According to DFT-r2SCAN, Be₃Nb (R3̄m) (r2SCAN structure) has a mean Fermi velocity vF of 4.25 ×10⁵ m/s.
According to DFT-PBEsol, AlAgLi₂ (F4̄3m) (r2SCAN structure) has a mean Fermi velocity vF of 10.4 ×10⁵ m/s.
According to DFT-r2SCAN, SnPd (Pnma) (r2SCAN structure, axes b < a < c) has a mean Fermi velocity vF of 9.55 ×10⁵ m/s.
According to LAK, Re₂C (P6₃/mmc) (r2SCAN structure) has a mean Fermi velocity vF of 8.75 ×10⁵ m/s.
According to DFT-HSE06, B20 RhSi (P2₁3) (r2SCAN structure) has a mean Fermi velocity vF of 3.71 ×10⁵ m/s.
According to DFT-r2SCAN, Heusler InAg₂Li (r2SCAN structure) has a mean Fermi velocity vF of 13.4 ×10⁵ m/s.
At the DFT-PBEsol level, InPt₂Sr₂ (C2/c) (r2SCAN structure, axes b < c < a) shows a mean Fermi velocity vF of 4.27 ×10⁵ m/s.
According to DFT-PBEsol, Ni₁₃Lu₄C₄ (Cmmm) (r2SCAN structure, axes c < a < b) has a mean Fermi velocity vF of 2.29 ×10⁵ m/s.
At the DFT-PBEsol level, Os4Al13 (C2/m) (r2SCAN structure, axes b < c < a) shows a mean Fermi velocity vF of 4.68 ×10⁵ m/s.
According to r2SCAN+SOC, Rh₇Sc₄Ge₆ (Im3̄m) (r2SCAN structure) has a mean Fermi velocity vF of 3.50 ×10⁵ m/s.
At the DFT-HSE06 level, CsCl-type AuMg (r2SCAN structure) shows a mean Fermi velocity vF of 15.8 ×10⁵ m/s.
According to DFT-r2SCAN, CaAl2Si2 (P-3m1) (r2SCAN structure) has a mean Fermi velocity vF of 4.28 ×10⁵ m/s.